OH- and H-passivated Si(100)-2×1 (one of each per dimer, OH lining one side of the row and H the other), S atom (in O2S; bonded to 2 O) of reacted SO2 (inserted into a surface Si-Si bond), coverage = 0.85/nm2 by r2SCAN on r2SCAN+rVV10 geometries (remark: the surface is metastable, as it has a lower form; other products may be lower; less sure, as electrons probably drifted into a level that the hole pulls down) → Bader charge on core-ionised S, counting the hole's positive charge 1.04 e, adsorbate Bader electron gain in the core-hole state (overstates charge transfer) 0.39
bare amorphous Al2O3, S atom (bonded to H and C, and to Al of the surface) of intact adsorbed EtSH, coverage 0.90 per nm² by r2SCAN on r2SCAN+rVV10 geometries (remark: one small patch, and a learned potential made the glass; at best metastable, as a reacted form is lower) → ground-state q_Bader(S) -0.16 e, Bader charge on core-ionised S, counting the hole's positive charge -0.12 e, adsorbate Bader electron gain in the core-hole state (overstates charge transfer) 0.14
2H-moly disulfide [P63/mmc], F at the S position adjacent to Ta at the Mo position, 2H phase, at the experimental lattice parameters, q = 0 by r2SCAN meta-GGA → average net Bader charge of 2 sulfur atoms at a distance of 3.4 Å from the defect centre -0.63 e, Bader charge of one Mo atom 4.0 Å from the defect center 1.24 e, average net Bader charge of 2 sulfur atoms at a distance of 4.1 Å from the defect centre -0.63 e, Bader charge of one S atom 4.5 Å from the defect center -0.61 e
α-cristobalite SiO2(101) with 2.4 OSiMe3 and 2.4 OH per nm², S atom (in COS; bonded to C) of reacted COS (turned into C2H3OS (with CH3 from the slab, on Si)), coverage 0.61 per nm² by r2SCAN on r2SCAN+rVV10 geometries (remark: one of several forms of this termination; other products may be lower) → ground-state q_Bader(S) 0.14 e, Bader charge on core-ionised S, counting the hole's positive charge 0.04 e, adsorbate Bader electron gain in the core-hole state (overstates charge transfer) 0.35